{"formula": "trigonal In5AlP6", "sg": "No. 156", "xc": "optB88-vdW", "hole effective mass mh* harmonically averaged over directions [mₑ]": 0.194}